Computed values

HSE06 predicts that a substitutional S impurity at the Si site (S(Si)) in zinc-blende Si0.5Ge0.5 (ordered alloy, total magnetic moment 0 μB for q = +2 and 1 μB for q = +1) (remark: such values missed their lab check) has a full width at half maximum of the emission band at 0 K for electron capture at charge +2 of 0.07 eV and a FWHM at 0 K of the luminescence from hole capture by a centre of charge +1 of 0.07 eV. r2SCAN predicts that Nb on Hf's site next to a vacancy of O in monoclinic HfO2 (space group P21/c) (on the O site with 3 Hf neighbours at a mean 2.08 Å, net spin 0 μB at charge +3 and 1 μB at charge +2) (remark: the pair isn't bound at some charges; the host also self-traps holes; such values missed their lab check) has a FWHM at 0 K of the luminescence from hole capture by a centre of charge +2 of 0.51 eV. HSE06 predicts that a substitutional Pd impurity at the Si site (Pd(Si)) in β-trisilicon tetranitride (N↑ − N↓ equivalent to 2 μB at q = 0 and 3 μB at q = -1) (remark: the spin is unsure; a lower electronic state was found; such values missed their lab check) has a full width at half maximum of the emission band at 0 K for electron capture at charge 0 of 0.52 eV and a FWHM at 0 K of the luminescence from hole capture by a centre of charge -1 of 0.45 eV. DD-r2SCAN predicts that a substitutional Mn atom (Mn(Ge)) in alpha-germanium (N↑ − N↓ equivalent to 3 μB at q = 0 and 4 μB at q = -1) (remark: may be a broken-symmetry spin state; depends on the cell's size; such values missed their lab check) has a full width at half maximum of the emission band at 0 K for electron capture at charge 0 of 0.05 eV and a FWHM at 0 K of the luminescence from hole capture by a centre of charge -1 of 0.04 eV. HSE06 gives the O vacancy paired with a substitutional Mg impurity at the Zn site (V(O)–Mg(Zn)) in indium gallium zinc oxide (space group P2/m) (cations ordered, O site, first shell of 3 In + 1 Zn with mean distance 2.12 Å, m_tot = 1 μB at q = +1 and 0 μB at q = 0, metastable (not lowest-energy) state at q = 0) (remark: one charge is never the lowest (negative U); the pair isn't bound at some charges; such values missed their lab check) a FWHM at 0 K of the luminescence from hole capture by a centre of charge 0 of 0.43 eV. DD-r2SCAN gives a substitutional Li impurity at the Ga site (Li(Ga)) in beta-gallia (Ga site type: 4 × O at mean 1.84 Å, spin polarization 2 μB at q = 0 and 1 μB at q = -1) (remark: the host also self-traps holes; such values missed their lab check) a FWHM at 0 K of the luminescence from hole capture by a centre of charge -1 of 0.56 eV. HISS predicts that a substitutional In atom paired with a substitutional Au atom (In(Si)–Au(Si)) in elemental silicon-I (N↑ − N↓ equivalent to 1 μB at q = -1 and 0 μB at q = -2) (remark: such values missed their lab check) has a FWHM at 0 K of the luminescence from hole capture by a centre of charge -2 of 0.11 eV. DD-r2SCAN gives Te on O's site in monoclinic ZrO2 (space group P21/c) (on the O site with 3 Zr neighbours at a mean 2.09 Å, net spin 1 μB at charge +1 and 0 μB at charge 0) (remark: it has rearranged away from the named sites; one charge is never the lowest (negative U); such values missed their lab check) a full width at half maximum of the emission band at 0 K for electron capture at charge +1 of 0.51 eV. HISS predicts that a N interstitial (N(i)) in 4H-carborundum (N↑ − N↓ equivalent to 0 μB at q = +1 and 1 μB at q = 0) (remark: such values missed their lab check) has a full width at half maximum of the emission band at 0 K for electron capture at charge +1 of 0.52 eV and a FWHM at 0 K of the luminescence from hole capture by a centre of charge 0 of 0.48 eV. HISS predicts that a Na interstitial (Na(i)) in quartz (silicon(IV) oxide) (space group P3221) (μ_tot(q = 0) = 1 μB, μ_tot(q = -1) = 0 μB, q = 0 in a metastable atomic configuration) (remark: one charge is never the lowest (negative U); such values missed their lab check) has a FWHM at 0 K of the luminescence from hole capture by a centre of charge -1 of 0.67 eV. HISS gives the O vacancy (V(O)) in ordered Hf0.5Zr0.5O2 (space group Pc) (O position, neighbour shell 2 Hf + 2 Zr averaging 2.19 Å, spin moment 1 μB at q = -1, 0 μB at q = -2) (remark: the host also self-traps holes; such values missed their lab check) a FWHM at 0 K of the luminescence from hole capture by a centre of charge -2 of 0.49 eV. r2SCAN gives the Ga vacancy (V(Ga)) in wurtzite gallium mononitride (N↑ − N↓ equivalent to 2 μB at q = -1 and 1 μB at q = -2) (remark: such values missed their lab check) a full width at half maximum of the emission band at 0 K for electron capture at charge -1 of 0.31 eV and a FWHM at 0 K of the luminescence from hole capture by a centre of charge -2 of 0.30 eV.